Crystal  System  Theory  Remark  Result
AlCpI adsorbed on Al/Cu-terminated θ-CuAl2(101)  -  rev-vdW-DF2  some starts fell apart, so it may be short-lived  shortest adsorbate-to-substrate Al–Cu bond distance 2.29 Å; nearest-neighbor distance from adsorbate Al to surface Al 2.88 Å; shortest adsorbate-to-substrate C–Al bond distance 2.43 Å; intra-adsorbate Al–C bond length 2.14 Å; length of the longest C-C bond within the adsorbed species 1.45 Å; intra-adsorbate Al–I bond length 2.59 Å
Al(iPr-amd)(C2H5) adsorbed on Al/Cu-terminated η2-CuAl(001) (axes b < c < a)  iPr-amd: N,N'-diisopropylacetamidinate  rev-vdW-DF2  -  shortest adsorbate-to-substrate Al–Cu bond distance 2.40 Å; nearest-neighbor distance from adsorbate Al to surface Al 2.88 Å; shortest adsorbate-to-substrate C–Al bond distance 2.10 Å; shortest adsorbate-to-substrate N–Al bond distance 2.01 Å; longest Al-C bond length in the adsorbate 2.53 Å; length of the longest C-C bond within the adsorbed species 1.54 Å